PET-OMAD-S (machine-learned potential) gives In₄NP₂As (Amm2) a Voigt–Reuss–Hill shear modulus of 28.85 GPa, a Young's modulus (Voigt–Reuss–Hill average) of 75.96 GPa, a ν (Hill average) of 0.317, an estimated Vickers hardness (empirical correlation) of 4.357 GPa, a longitudinal sound velocity vl (polycrystalline) of 4.449 km s⁻¹ and a transverse elastic wave velocity in the polycrystal of 2.306 km s⁻¹.